{"compound": "UCu2Ge2", "space_group": "I4/mmm, No. 139", "method": "optB86b-vdW", "DOS near EF (about ±0.2 eV) [states/eV per atom]": 1.312, "spin polarization P close to the Fermi level [%]": 76.80, "largest single-site spin moment (m_max) [μB]": 2.215, "observed": "ordered moment 1.6 μB (ThCr2Si2 type, for U)"}
{"compound": "PbCdSn2Se4", "space_group": "Pm, No. 6", "system": "neutral Sn_{i} center, vs. pure elements, 32 atoms/cell", "method": "rVV10", "energy of formation [eV]": 1.04}
{"compound": "V2Rh3", "space_group": "Immm, No. 71", "method": "PET-MAD-S 1.6 (machine-learned potential)", "V/N [Å3/atom]": 13.7}
{"compound": "MgCd4Se5", "space_group": "Cm, No. 8", "system": "(0 1 0)-oriented surface, 6.4 Å thin film", "method": "r²SCAN", "E_vac − E_VBM [eV]": 5.97}
{"compound": "MgZrIrIn", "space_group": "F-43m, No. 216", "method": "optB86b-vdW", "electron band mass [m_e]": 1.04}
{"compound": "Sc3Co2In4", "space_group": "P-6, No. 174", "system": "Fe_{Co} center (6-fold site), 1 out of 6", "method": "rVV10", "substitution energy [eV]": 0.57}
{"compound": "SrSiV2O8", "space_group": "P-3, No. 147", "method": "PBEsol", "V/N [Å3/atom]": 13.3}
{"compound": "TiAg2", "space_group": "P6/mmm", "system": "Cd substituting for Ag, 1 in 18", "method": "LDA", "DOS near EF (about ±0.4 eV) [states/eV per atom]": 0.782}